compound, space group, system, functional, remark, energy of formation [eV per atom]
Zn8SeTe7, Pmm2, -, DFT-PBEsol, -, -0.43
Sc9Al3SO2, P-3m1, -, DFT-PBEsol, -, -1.31
TiGeO4, I-4, -, optB86b-vdW, -, -2.41
Ag2P2S7, C2/m, -, DFT-r2SCAN, -, 0.01
YLuN2, P-3m1, -, WC, -, -2.14
NiAgPd2Au2, P3m1, -, DFT-r2SCAN, -, 0.04
HfMoSi, Pnma, -, SCAN, doubtful: it includes the strain energy of another functional's geometry, -0.70
Ag2SiSeTe2, Cmc2_1, -, optB88-vdW, doubtful: it includes the strain energy of another functional's geometry, 0.01
Ca2LaTaO6, R-3, -, DFT-PBEsol, -, -3.19
Ga3AlBN5, R3m, -, PET-OMAD-S (machine-learned potential), -, -0.72
Zn4Hg3Se3Te4, R3m, -, DFT-PBEsol, -, -0.31
Ba2CaRu3O9, R-3m, -, DFT-r2SCAN, -, -1.99
Ba2TiSnS6, P4mm, -, SevenNet-0 (machine-learned potential), doubtful: it relaxed to a cell whose proportions differ from the given one's by over 8%, -1.35
Rb2SbSeCl5, I4mm, -, DFT-HSE06, -, -1.23
Pb2Zn2STe3, C2/m, -, MACE-MPA-0 (machine-learned potential), -, -0.33
Hf2TaSe3Te3, P3m1, -, rev-vdW-DF2, -, -0.88
HfTiNbGa, P4mm, -, DFT-r2SCAN, -, -0.28
Sr4CdS5, I4/m, -, DFT-PBEsol, -, -1.83
CrSi2-type WAl2, -, -, DFT-HSE06, -, -0.01
CaTlInPbCl6, R3, -, PET-OMat-S (machine-learned potential), -, -1.61
C26H10N4S4, P-1, -, r2SCAN+rVV10, -, 0.15
Sn3Si4Ge7, R3m, R3m order with 14% unlike pairs, DFT-r2SCAN, -, 0.09
TiPt2S3Se3, P3m1, -, rVV10, -, -0.64
FeCdSn5, Ama2, -, SCAN, doubtful: it includes the strain energy of another functional's geometry, 0.21
WTaSi4C6, P3m1, -, DFT-HSE06, doubtful: it includes the strain energy of another functional's geometry, 0.07
Ba2YAgO4, P4/mmm, -, DFT-PBEsol, -, -2.49
Mn6ZnSnN2, P4/mmm, -, MACE-MPA-0 (machine-learned potential), -, -0.25
NbRu2Pt, P4/mmm, -, DFT (LDA), doubtful: it includes the strain energy of another functional's geometry, -0.41
GeC, Imm2, -, r2SCAN+rVV10, -, 1.25
Pb5SnS5Se, Pm, -, AM05, doubtful: it includes the strain energy of another functional's geometry, -0.47
In3Sb2As, I4/mmm, -, DFT-HSE06, doubtful: it includes the strain energy of another functional's geometry, -0.01
HfZr2VSe8, P2/m, -, rev-vdW-DF2, -, -1.16